Simulation summary

[PET-OMAD-S (machine-learned potential)] B1 S3 Sc1 (C2/m): lowest q = 0 optical phonon frequency ν_opt (minus sign if imaginary) = 126.0 cm-1
[LDA] Y2CuZnAs2O2 (P-4m2): density of states within about 0.2 eV of the Fermi energy = 0.189 states/eV per atom
[PBEsol] Cu5In (C2/m), +3% biaxial strain in the (001) plane: theoretical electronic band gap = 0.00 eV
[HSE06] Cd3MgSe4 (I-42m): theoretical electronic band gap = 1.99 eV
[rVV10] ordered SnS1.5Se0.5 (P-1), +1.6% (100) biaxial strain, out-of-plane dimension fixed: E(ε) − E(0) = 5.163 meV/atom, avg. in-plane stress (+ = tension) = 1.995 GPa
[B3LYP] CuMn2InS4 (copper manganese indium sulfide) (I-42m): shear sound speed (polycrystalline) = 2.476 km s⁻¹, elastic-constant Debye temperature TD = 291.5 K
[SOGGA] As4 B2 Ga3 N1 (R3m): enthalpy of formation = 0.02 eV per atom
[r²SCAN] Cs2ScAlTe4 (cesium scandium aluminum telluride) (C2), +2% equibiaxial strain in (001): maximum first-shell bond length around tellurium = 2.776 Å, strain along the (001) plane normal = -0.651 %
[r²SCAN] Y2NiZnSi2 (yttrium nickel zinc silicide) (Pmm2): density of states within about 0.2 eV of the Fermi energy = 0.528 states/eV per atom
[optB88-vdW] Ge3Sn3C2 (R3m): density of states within about 0.2 eV of the Fermi energy = 0.195 states/eV per atom
[PBEsol] Mg-Pt compound Mg2Pt (I4/mcm), same cell size and shape as Mg2Ni: theoretical electronic band gap = 0.00 eV
[PET-OMat-S (machine-learned potential)] Pd-Mg compound Pd5Mg (Cmmm): volume = 15.5 Å3/atom
[PBEsol] Ta-Nb compound Ta3Nb4 (I4/mmm), -0.75% equibiaxial strain in (110): density of states within about 0.2 eV of the Fermi energy = 1.463 states/eV per atom, E(ε) − E(0) = 1.219 meV/atom, avg. in-plane stress (+ = tension) = -1.623 GPa
[LDA] Hf-Pd compound HfPd3 (Pm-3m): density of states within about 0.4 eV of the Fermi energy = 0.513 states/eV per atom
[PBEsol] Cu1 In2 Li1 Se1 Te3 (Cm): volume = 29.2 Å3/atom
[SOGGA11] Ti-Nb-V-Zn compound Ti6Nb2VZn3 (Cmmm), -1.2% equibiaxial strain in (001): density of states within about 0.4 eV of the Fermi energy = 1.362 states/eV per atom, E(ε) − E(0) = 1.694 meV/atom, avg. in-plane stress (+ = tension) = -1.428 GPa